Computed values

With RPBE on rescaled r2SCAN geometries, we obtain for decohesion at a (111) layer of yttrium atoms substituting for copper in copper (Cu) (Fm-3m) (4.52 Y per nm² or 1 per 4 primitive cells of the plane, neutral cell, cut between atomic planes 2.06 Å apart) (remark: the same calculation in r2SCAN missed its lab check) a change in the relaxed work of separation per Y atom (its segregation energy from the crystal to the new surface, negative if it embrittles) of -1.40 eV and a relative change in the relaxed work of separation (from the pure crystal's) of -43.0 %.